compound, case, functional, remark, result
reaction Ru(cymene)* + O* → Ru* + cyclo[C(CH(CH3)2)CHCHC(CH3)(O)CHCH]* on Ru(10-11), cymene: p-cymene, harmonic transition-state theory on optB88-vdW//rev-vdW-DF2, "the same calculation in rev-vdW-DF2 missed its lab check on barriers; the saddle is only one stage's, and another may be higher; DFT didn't follow the whole path", "log10 of the forward rate constant in site⁻¹ s⁻¹ at 200 °C and unit coverages -14.1; log10 of the forward rate constant in site⁻¹ s⁻¹ at 300 °C and unit coverages -9.6; log10 of the forward rate constant in site⁻¹ s⁻¹ at 400 °C and unit coverages -6.5; log10(k_rev/s⁻¹) at 300 °C, per site at unit coverages -0.5"
*SiH3 → *SiH2 + *H on C54-TiSi2(111) (Si-terminated), -, harmonic transition-state theory on r2SCAN+rVV10//rev-vdW-DF2, the same calculation in rev-vdW-DF2 missed its lab check on barriers, "log10 of the forward rate coefficient in s⁻¹ at 200 °C 10.4; log10 of the forward rate coefficient in s⁻¹ at 300 °C 10.8; log10 of the forward rate coefficient in s⁻¹ at 400 °C 11.1; log10(k_rev/s⁻¹) at 300 °C, per site at unit coverages 8.6"
reaction Nb(CH3)3Cl2* + SiH3* → Nb(CH3)3Cl* + SiH3Cl* on the Si-terminated NbSi2(10-12) surface, -, harmonic transition-state theory on RPBE//rev-vdW-DF2, "the barrier may be too low, as DFT didn't follow the whole path", "log10 of the forward rate constant in site⁻¹ s⁻¹ at 200 °C and unit coverages 5.4; log10 of the forward rate constant in site⁻¹ s⁻¹ at 300 °C and unit coverages 6.9; log10 of the forward rate constant in site⁻¹ s⁻¹ at 400 °C and unit coverages 8.0; log10(k_rev/s⁻¹) at 300 °C, per site at unit coverages 1.7"
reaction Mo((CH3)3CN)(N(CH3)2)2* → Mo((CH3)3CN)(N(CH3)2)* + N(CH3)2* on Si-terminated hexagonal MoSi2(10-11), -, harmonic transition-state theory on RPBE//rev-vdW-DF2, "only an estimate, as no saddle converged", "log10 of the forward rate coefficient in s⁻¹ at 200 °C 11.2; log10 of the forward rate coefficient in s⁻¹ at 300 °C 11.5; log10 of the forward rate coefficient in s⁻¹ at 400 °C 11.7; log10(k_rev/s⁻¹) at 300 °C, per site at unit coverages 9.2"
CH3OH* → CH3O* + H* on Ir(111), -, harmonic transition-state theory on RPBE//rev-vdW-DF2, -, "log10 of the forward rate coefficient in s⁻¹ at 200 °C 5.7; log10 of the forward rate coefficient in s⁻¹ at 300 °C 6.9; log10 of the forward rate coefficient in s⁻¹ at 400 °C 7.7; log10(k_rev/s⁻¹) at 300 °C, per site at unit coverages 9.3; log10 of the reaction probability per gas-surface collision at 300 °C -9.6"
reaction Mo((CH3)3CN)2(N(CH3)2)2* → Mo((CH3)3CN)(N(CH3)2)2* + (CH3)3CN* on Mo(110) precovered with 4.6 NH per nm², A = 1.75 nm², harmonic transition-state theory on rev-vdW-DF2, "this method missed its lab check on clean surfaces' barriers; may be too fast, as any rise to the separated fragments isn't counted", "log10 of the forward rate coefficient in s⁻¹ at 200 °C 6.7; log10 of the forward rate coefficient in s⁻¹ at 300 °C 7.9; log10 of the forward rate coefficient in s⁻¹ at 400 °C 8.8; log10 of the reactive sticking coefficient at 300 °C, neglecting site blocking by the layer 0.0"
formation of AlCl* and NiCl* from NiCl2* and Al* on the Al/Ni-terminated NiAl (110) facet, -, harmonic transition-state theory on r2SCAN+rVV10//rev-vdW-DF2, the same calculation in rev-vdW-DF2 missed its lab check on barriers; a lower minimum lies just before the saddle, log10 of the forward rate constant in site⁻¹ s⁻¹ at 200 °C and unit coverages 12.0; log10 of the forward rate constant in site⁻¹ s⁻¹ at 300 °C and unit coverages 12.1; log10 of the forward rate constant in site⁻¹ s⁻¹ at 400 °C and unit coverages 12.1
the reaction CCCHCHCHCO* → CCHCHCHCC* + O* on Cu(111), -, harmonic transition-state theory on RPBE//rev-vdW-DF2, -, "log10 of the forward rate coefficient in s⁻¹ at 200 °C -9.0; log10 of the forward rate coefficient in s⁻¹ at 300 °C -5.6; log10 of the forward rate coefficient in s⁻¹ at 400 °C -3.1; log10(k_rev/s⁻¹) at 300 °C, per site at unit coverages 5.2"
reaction Al(N(CH3)2)(EtCp)* → Al(EtCp)* + N(CH3)2* on Al-terminated RuAl(100), -, harmonic transition-state theory on rev-vdW-DF2, this method missed its lab check on barriers, "log10 of the forward rate coefficient in s⁻¹ at 200 °C 3.8; log10 of the forward rate coefficient in s⁻¹ at 300 °C 5.6; log10 of the forward rate coefficient in s⁻¹ at 400 °C 6.8; log10(k_rev/s⁻¹) at 300 °C, per site at unit coverages 13.1"
elementary step Rh(C2H4)* → Rh* + C2H4* on the Al/Rh-terminated RhAl(110) slab, -, harmonic transition-state theory on r2SCAN+rVV10//rev-vdW-DF2, the same calculation in rev-vdW-DF2 missed its lab check on barriers, "log10 of the forward rate coefficient in s⁻¹ at 200 °C 5.6; log10 of the forward rate coefficient in s⁻¹ at 300 °C 6.7; log10 of the forward rate coefficient in s⁻¹ at 400 °C 7.5; log10(k_rev/s⁻¹) at 300 °C, per site at unit coverages 9.7"
"F atom transfer from adsorbed SiHF3 to the Si-terminated CoSi2(111) surface, leaving SiHF2*", -, harmonic transition-state theory on RPBE//rev-vdW-DF2, -, "log10 of the forward rate coefficient in s⁻¹ at 200 °C -1.0; log10 of the forward rate coefficient in s⁻¹ at 300 °C 1.2; log10 of the forward rate coefficient in s⁻¹ at 400 °C 2.8; log10(k_rev/s⁻¹) at 300 °C, per site at unit coverages 1.9; log10 of the reaction probability per gas-surface collision at 300 °C -14.9"
CH3CH2CH2CH3* → CH3CH2CH2CH2* + H* on Rh(111), -, harmonic transition-state theory on r2SCAN+rVV10//rev-vdW-DF2, the same calculation in rev-vdW-DF2 missed its lab check on barriers; the slab's lower magnetic state isn't used, "log10 of the forward rate coefficient in s⁻¹ at 200 °C 7.0; log10 of the forward rate coefficient in s⁻¹ at 300 °C 7.9; log10 of the forward rate coefficient in s⁻¹ at 400 °C 8.6; log10(k_rev/s⁻¹) at 300 °C, per site at unit coverages 7.4; log10 of the reaction probability per gas-surface collision at 300 °C -1.2"
Mo(NH)Cl3(ad) → Mo(NH)Cl2(ad) + Cl(ad) on β-Mo2N(001) (Mo/N-terminated), -, harmonic transition-state theory on rev-vdW-DF2, this method missed its lab check on barriers; the program warned about an electronic state, "log10 of the forward rate coefficient in s⁻¹ at 200 °C 8.1; log10 of the forward rate coefficient in s⁻¹ at 300 °C 9.0; log10 of the forward rate coefficient in s⁻¹ at 400 °C 9.6; log10(k_rev/s⁻¹) at 300 °C, per site at unit coverages 9.5"
H2O(a) + O(a) → 2 OH(a) step at the Mo5Si3(110) surface terminated by Si atoms, -, harmonic transition-state theory on rev-vdW-DF2, this method missed its lab check on barriers, "log10 of the forward rate constant in site⁻¹ s⁻¹ at 200 °C and unit coverages 8.4; log10 of the forward rate constant in site⁻¹ s⁻¹ at 300 °C and unit coverages 9.0; log10 of the forward rate constant in site⁻¹ s⁻¹ at 400 °C and unit coverages 9.4; log10(k_rev/s⁻¹) at 300 °C, per site at unit coverages 6.8"
Sc(C2H5)I2* + H* → ScI2* + C2H6* on Al3Sc(111) (Al/Sc termination), -, harmonic transition-state theory on optB88-vdW//rev-vdW-DF2, "the same calculation in rev-vdW-DF2 missed its lab check on barriers; the saddle is only one stage's, and another may be higher; DFT didn't follow the whole path", "log10 of the forward rate constant in site⁻¹ s⁻¹ at 200 °C and unit coverages 4.7; log10 of the forward rate constant in site⁻¹ s⁻¹ at 300 °C and unit coverages 6.2; log10 of the forward rate constant in site⁻¹ s⁻¹ at 400 °C and unit coverages 7.3; log10(k_rev/s⁻¹) at 300 °C, per site at unit coverages 7.2"
elementary step SiHCH3* → SiCH3* + H* at the Ni/Si-terminated (111) surface of NiSi, -, harmonic transition-state theory on rev-vdW-DF2, this method missed its lab check on barriers; the surface itself rearranges; the saddle is mainly another motion than the bond's breaking, "log10 of the forward rate coefficient in s⁻¹ at 200 °C 9.9; log10 of the forward rate coefficient in s⁻¹ at 300 °C 10.4; log10 of the forward rate coefficient in s⁻¹ at 400 °C 10.8; log10(k_rev/s⁻¹) at 300 °C, per site at unit coverages 2.4"
reaction Co(acac)* + H* → Co* + Hacac* on Co/Si-terminated CoSi(100), "Hacac: acetylacetone (enol), acac: acetylacetonate", harmonic transition-state theory on RPBE//rev-vdW-DF2, "the saddle is only one stage's, and another may be higher; DFT didn't follow the whole path", "log10 of the forward rate constant in site⁻¹ s⁻¹ at 200 °C and unit coverages -7.7; log10 of the forward rate constant in site⁻¹ s⁻¹ at 300 °C and unit coverages -4.1; log10 of the forward rate constant in site⁻¹ s⁻¹ at 400 °C and unit coverages -1.6; log10(k_rev/s⁻¹) at 300 °C, per site at unit coverages 2.5"
the reaction Al(CH3CH(CH2)CH3)2(CH3O)* → Al(CH3CH(CH2)CH3)2* + CH3O* on Al-terminated Al3Ta(110), -, harmonic transition-state theory on RPBE//rev-vdW-DF2, a bond is so stretched that an adsorbate may be little more than its pieces, log10 of the forward rate coefficient in s⁻¹ at 200 °C 4.2; log10 of the forward rate coefficient in s⁻¹ at 300 °C 5.7; log10 of the forward rate coefficient in s⁻¹ at 400 °C 6.7
"Cl atom transfer from adsorbed SiBrCl2 to the Si-terminated Mo3Si(110) surface, leaving SiBrCl*", -, harmonic transition-state theory on r2SCAN+rVV10//rev-vdW-DF2, the same calculation in rev-vdW-DF2 missed its lab check on barriers, "log10 of the forward rate coefficient in s⁻¹ at 200 °C 8.6; log10 of the forward rate coefficient in s⁻¹ at 300 °C 9.4; log10 of the forward rate coefficient in s⁻¹ at 400 °C 9.9; log10(k_rev/s⁻¹) at 300 °C, per site at unit coverages 10.1"
reaction AlH2(hfac)* → AlH2* + hfac* on Al-terminated θ-CuAl2(001), hfac: hexafluoroacetylacetonate, harmonic transition-state theory on rev-vdW-DF2, this method missed its lab check on barriers; DFT didn't follow the whole path, log10 of the forward rate coefficient in s⁻¹ at 200 °C 3.6; log10 of the forward rate coefficient in s⁻¹ at 300 °C 5.3; log10 of the forward rate coefficient in s⁻¹ at 400 °C 6.4; log10 of the reaction probability per gas-surface collision at 300 °C 0.0